{"compound": "C10H12CdCl2CuN4O7", "space_group": "P-1, no. 2", "method": "r2SCAN+rVV10", "μ_0M_s [T]": 0.029}
{"compound": "intermetallic Ca6InAl2", "space_group": "Immm, no. 71", "method": "r²SCAN", "μ_0M_s [T]": 0.030, "Fermi-level spin polarization [%]": 39}
{"compound": "Y8BiSb5", "space_group": "I-4", "method": "r2SCAN+rVV10", "μ_0M_s [T]": 0.16, "Fermi-level spin polarization [%]": -23}
{"compound": "cesium cadmium palladium bromide (CsCdPdBr6)", "space_group": "C2, no. 5", "method": "r2SCAN+rVV10", "μ_0M_s [T]": 0.036}
{"compound": "strontium gadolinium iron carbide (SrGdFe4C4)", "space_group": "P4/mmm, no. 123", "method": "r²SCAN", "μ_0M_s [T]": 0.65, "Fermi-level spin polarization [%]": -3}
{"compound": "intermetallic ZrTi4Co5", "space_group": "P4/mmm, no. 123", "method": "r²SCAN", "μ_0M_s [T]": 0.39, "Fermi-level spin polarization [%]": 64}
{"compound": "Rb3Na2InF9", "space_group": "P-3m1", "method": "r²SCAN", "μ_0M_s [T]": 0.047, "Fermi-level spin polarization [%]": -100}
{"compound": "Gd(IO3)3", "space_group": "P21/c, no. 14", "method": "r²SCAN", "μ_0M_s [T]": 0.40}